Calculated properties

K2Mg2Si2O7 (P-31m) was studied in DFT (r2SCAN), where its average Bader charge of K equals 0.83 e, its average Bader charge of Mg equals 1.77 e, its average Bader charge of Si equals 3.30 e and its average Bader charge of O equals -1.68 e.
TlCoCl4 (P-1) was studied in hybrid DFT (HSE06), where its max abs(m) in Co atomic spheres equals 2.92 μB and its max abs(m) in Cl atomic spheres equals 0.17 μB.
gadolinium aluminum oxide (Gd4Al4O11) (P1) was studied in DFT (r2SCAN), where its elastic tensor component C45 equals 11.5 GPa, its elastic tensor component C46 equals -0.6 GPa and its elastic tensor component C56 equals 2.0 GPa.
CaLa2MgRu (P4/mmm) was studied in DFT (r2SCAN), where its dip position in the reflection spectrum equals 390 nm and its reflectivity at the bottom of the spectral dip equals 39 %.
ScMnAsO (P4/nmm) was studied in DFT (r2SCAN), where its atomic volume equals 15 A^3/atom.
BaZrWN4 (P21/m) was studied in r²SCAN shifted to the HSE06 gap, where its direct absorption onset at α = 1 μm⁻¹ equals 2.89 eV, its computed absorption onset energy minus bandgap equals 0.05 eV, its direct absorption onset at α = 10 μm⁻¹ equals 3.76 eV, its direct optical absorption coefficient α at λ = 589 nm equals 0.00 per μm and its theoretical maximum power conversion efficiency of a 0.5 μm thick solar cell from direct absorption equals 4.8 %.
Within DFT (r2SCAN), LaNi2In intermetallic (Pmma) is found to have a 400–700 nm absorption cross section per volume of a sphere in water in the small-particle limit of 18 μm²/μm³ and a 700–1350 nm absorption cross section per volume of a sphere in water in the small-particle limit of 5.5 μm²/μm³.
Within r²SCAN+rVV10, InSn4As5 (R3m) is found to have an energy offset between the first and second valence bands of 0.19 eV.
Zr2Co4Ga3 intermetallic (Cmce) was studied in DFT (r2SCAN), where its atomic volume equals 14 A^3/atom.
Within DFT (r2SCAN), Ca2CuSi2 (C2/m) is found to have a plasma energy of 3.15 eV, a square root of the mean-square Fermi velocity of 5.00 ×10⁵ m/s, a resistivity–mean free path product (ρλ) of 25.3 ×10⁻¹⁶ Ω m², a minimum plasma frequency of 2.13 eV, an ωp,max of 3.89 eV and a resistivity–mean free path product along the best axis of 17.2 ×10⁻¹⁶ Ω m².
MgZr5Ru6 intermetallic (Immm) was studied in DFT (r2SCAN), where its EFG Vzz (Mg) equals 0.03 ×10²¹ V/m².
Within DFT (r2SCAN), MoIr5 intermetallic (Cmmm) is found to have an imaginary part of the interband dielectric function at 0.5 eV of 124, an imaginary part of the interband dielectric function at 0.75 eV of 113, an imaginary part of the interband dielectric function at 1 eV of 85, an imaginary part of the interband dielectric function at 1.25 eV of 74, an imaginary part of the interband dielectric function at 1.5 eV of 58 and an imaginary part of the interband dielectric function at 2 eV of 44.
Within DFT (r2SCAN), calcium platinum silicide (Ca2PtSi2) (C2/m) is found to have a number of electrons in occupied 5d states per Pt atom of 9.2, a centroid of the occupied Pt 5d PDOS (EF = 0) of -3.90 eV, a number of electrons in occupied 3p states per Si atom of 3.4 and a centroid of the occupied Si 3p PDOS (EF = 0) of -2.96 eV.
Within r²SCAN+rVV10 shifted to the HSE06 gap, Sr3CaSb2S (Immm) is found to have a computed absorption onset energy minus bandgap of 0.35 eV, a direct absorption onset at α = 10 μm⁻¹ of 2.15 eV, a direct optical absorption coefficient α at λ = 589 nm of 9.1 per μm and a theoretical maximum power conversion efficiency of a 0.5 μm thick solar cell from direct absorption of 22.3 %.
Within DFT (r2SCAN), Ba2Pt2In3 intermetallic (C2/m) is found to have a number of electrons in occupied 5p states per In atom of 2.4 and a centroid of the occupied In 5p PDOS (EF = 0) of -2.78 eV.
Pd4InSn12 intermetallic (Im-3) was studied in DFT (r2SCAN), where its atomic volume equals 25 A^3/atom.
Within DFT (r2SCAN), Sr2Mg7 intermetallic (R-3m) is found to have an average Bader charge of Sr of 1.24 e and an average Bader charge of Mg of -0.35 e.
C11H12BrClN2O2 (P-1) was studied in hybrid DFT (HSE06), where its computed minimum direct band gap equals 3.86 eV and its computed energy gap including spin-orbit interaction equals 3.85 eV.
Within r²SCAN+rVV10, C16H20N2OS (P-1) is found to have a number of electrons in occupied 2p states per N atom of 3.6, an occupied N 2p band center relative to the valence band maximum of -4.79 eV, a number of electrons in occupied 3p states per S atom of 3.8 and an occupied S 3p band center relative to the valence band maximum of -2.60 eV.
Within DFT (r2SCAN), Sc8CTe4Se3 (R-3m) is found to have a Re(ε) at 633 nm of 1.9 and an imaginary part of the dielectric constant at a wavelength of 633 nm of 7.2.
V3Co2Pt3 intermetallic (Pmmm) was studied in DFT (r2SCAN), where its atomic volume equals 13 A^3/atom.
Within DFT (r2SCAN), ytterbium rhodium ruthenium oxide (Yb2RhRuO6) (C2/m) is found to have a computed band gap in the semiconducting spin channel of 1.42 eV.
FeH3 (Pm-3m) was studied in DFT (r2SCAN), where its Re(ε) at 633 nm equals -2.3 and its imaginary part of the dielectric constant at a wavelength of 633 nm equals 11.
zirconium rhodium arsenide (Zr2RhAs) (Amm2) was studied in DFT (r2SCAN), where its unscreened free-carrier plasma energy ħω_p equals 3.14 eV, its lowest of the three principal unscreened plasma energies equals 2.29 eV, its lowest-energy plasmon equals 17.07 eV, its αs (opaque sample) equals 45 %, its light transmittance τv of a 10 nm layer equals 19 % and its spectral width of the hyperbolic regime equals 0.00 eV.